{"formula": "In3GaPAs3", "sg": "No. 156", "case": "(11-20) facet, film thickness 4.2 Å", "xc": "PBEsol", "ionization potential [eV]": 5.44}
{"formula": "ordered Cd0.6Zn0.4S", "case": "(100) thin film, film thickness ~8 Å, {110}-oriented with respect to the parent cubic axes", "xc": "r2SCAN", "ionization potential [eV]": 6.22}
{"formula": "YAgSe2", "sg": "P212121", "case": "(001) surface, 13.6 Å film", "xc": "EV93", "ionization potential [eV]": 5.53}
{"formula": "In2AlAs3", "sg": "No. 20", "case": "(110) facet, film thickness 11.3 Å", "xc": "WC", "ionization potential [eV]": 4.57}
{"formula": "TaMoReS6", "case": "neutral S vacancy (next to 1 Re and 2 Ta) in a sheet, 27-atom supercell", "xc": "r2SCAN", "ionization potential [eV]": 5.73}
{"formula": "caesium iodate", "sg": "No. 31", "case": "(100) facet, film thickness 13.1 Å", "xc": "LDA", "ionization potential [eV]": 6.20}
{"formula": "CsCuSe", "sg": "Cmcm", "case": "(100) surface, 8.2 Å film", "xc": "HSE06", "ionization potential [eV]": 3.53}
{"formula": "KLiCu2Cl4", "sg": "No. 23", "case": "(100) facet, film thickness 12.7 Å", "xc": "r2SCAN", "ionization potential [eV]": 5.69}
{"formula": "Mg2C3", "sg": "Pnnm", "case": "(001) surface, 3.7 Å film", "xc": "AM05", "ionization potential [eV]": 3.63}
{"formula": "MgCd2SSe2", "sg": "No. 36", "case": "(010) facet, film thickness 10.9 Å", "xc": "PBEsol+D3", "ionization potential [eV]": 5.93}
{"formula": "ZrBrCl", "sg": "No. 160", "case": "nanosheet, 3 ML", "xc": "BEEF-vdW", "remark": "doubtful", "ionization potential [eV]": 4.48}
{"formula": "GaAlS3", "case": "nanosheet", "xc": "mTASK", "ionization potential [eV]": 7.14}
{"formula": "AuAlS2", "sg": "No. 166", "case": "(11-20) facet, film thickness 12.3 Å", "xc": "WC", "ionization potential [eV]": 5.93}
{"formula": "silver aluminium oxide", "sg": "No. 122", "case": "(110) facet, film thickness 8.7 Å", "xc": "r²SCAN+D3(BJ)", "ionization potential [eV]": 6.03}
{"formula": "ordered Rb0.5Li0.5Cl", "sg": "No. 129", "case": "(100) facet, film thickness 9.4 Å", "xc": "PBEsol", "ionization potential [eV]": 6.50}
{"formula": "Ag2SnSSe2", "sg": "No. 36", "case": "(010) facet, film thickness 3.6 Å", "xc": "HSE06", "ionization potential [eV]": 5.83}
{"formula": "BeZnTe2", "case": "(010) thin film, t_film ≈ 8 Å, surface ∥ parent {11-20}_hex", "xc": "HSE06", "ionization potential [eV]": 5.93}
{"formula": "InAl3P2Sb2", "sg": "No. 160", "case": "(11-20) facet, film thickness 10.5 Å", "xc": "HSE06", "ionization potential [eV]": 5.44}
{"formula": "Na3LaCl6", "sg": "No. 148", "case": "(11-20) facet, film thickness 7.0 Å", "xc": "PBEsol", "ionization potential [eV]": 6.98}
{"formula": "SrReF6", "sg": "No. 225", "case": "(001) facet, film thickness 13.0 Å", "xc": "r²SCAN+rVV10", "ionization potential [eV]": 5.67}
{"formula": "TlCrVI6", "sg": "P312", "case": "(11-20) surface, 3.5 Å film", "xc": "r2SCAN", "remark": "doubtful: a label or description may not fit the structure that was computed", "ionization potential [eV]": 5.63}
{"formula": "PbSnS2", "sg": "No. 14", "case": "nanosheet, 2 ML", "xc": "HSE06", "ionization potential [eV]": 4.63}
{"formula": "MgHg2Te3", "sg": "No. 36", "case": "(100) facet, film thickness 20.6 Å", "xc": "r2SCAN", "ionization potential [eV]": 5.49}
{"formula": "Rb2SrSnTe4", "sg": "No. 121", "case": "(001) facet, film thickness 15.9 Å", "xc": "PBEsol+D3(BJ)", "ionization potential [eV]": 5.03}
{"formula": "ordered AlP0.5As0.5", "case": "(110) thin film, thickness: approx. 8 Å", "xc": "HSE06", "ionization potential [eV]": 6.06}
{"formula": "W3MoS4Te4", "sg": "Cm", "case": "sheet, 2 layers", "xc": "rVV10", "ionization potential [eV]": 5.09}
{"formula": "HgGa4Sb4Te", "sg": "R3m", "case": "(11-20) surface, 4.4 Å film", "xc": "PBEsol", "ionization potential [eV]": 4.92}
{"formula": "ordered AlAs0.4Sb0.6", "sg": "No. 8", "case": "(010) facet, film thickness 8.4 Å", "xc": "HSE12s", "ionization potential [eV]": 5.49}
{"formula": "trizirconium tetranitride", "sg": "No. 166", "case": "(11-20) facet, film thickness 6.8 Å", "xc": "PBEsol", "ionization potential [eV]": 3.82}
{"formula": "Al4P2AsSb", "sg": "No. 156", "case": "(11-20) facet, film thickness 6.0 Å", "xc": "PBEsol", "ionization potential [eV]": 5.20}
{"formula": "ordered ReS1.5Se0.5", "sg": "No. 2", "case": "nanosheet, 1 layer thick", "xc": "HSE06+D3(BJ)", "ionization potential [eV]": 6.17}
{"formula": "AgGaTe2", "sg": "R3m", "case": "(11-20) surface, 6.7 Å film", "xc": "HISS+SOC", "ionization potential [eV]": 5.72}